Computed values

LAK on r2SCAN geometries predicts that an H on metal at an O vacancy holding two H (charge 0) in non-crystalline In-Ga oxide of metal composition In:Ga = 1:5 (remark: such values missed their lab check, which had only other elements; a learned potential made the glass; some sites include a lasting rearrangement of the glass) has a ⟨abs(C_Q)⟩ of ²H over 4 sites bonded to 1 In and 1 Ga of 0.066 MHz.

HSE06 on r2SCAN geometries gives a hydroxyl's H at interstitial H (charge +1) in a-In–Ga–Zn–O with cation ratio In:Ga:Zn = 10:1:1 (remark: such values missed their lab check, which had only other elements; a learned potential made the glass; some sites aren't minima in HSE06; some sites include a lasting rearrangement of the glass) a mean magnitude of the ²H quadrupolar coupling constant C_Q over 28 sites of 0.239 MHz, a min abs(C_Q) for ²H over 28 sites of 0.112 MHz, a ²H quadrupole coupling e²qQ/h (C_Q), largest magnitude among 28 sites of 0.301 MHz, a 1σ spread in the magnitude of C_Q(²H) across 28 sites of 0.051 MHz, a mean ²H abs(C_Q), 6 sites whose O is bonded to 2 In of 0.266 MHz and a mean abs(C_Q) for ²H over the 7 sites whose O is coordinated to 2 In + 1 Zn of 0.235 MHz.